DFT (r2SCAN) gives VAl$_2$O$_4$ (P4$_1$22, tetragonal) (start: r²SCAN) a r²SCAN bandgap before the G₀W₀ correction of 1.89 eV.
DFT (r2SCAN) gives VS (P6$_3$/mmc, hexagonal) (start: r²SCAN) a r²SCAN bandgap before the G₀W₀ correction of 1.23 eV.
DFT (r2SCAN) predicts that SnAgF$_6$ (P$\bar{1}$, triclinic) (start: r²SCAN) has a r²SCAN bandgap before the G₀W₀ correction of 1.02 eV.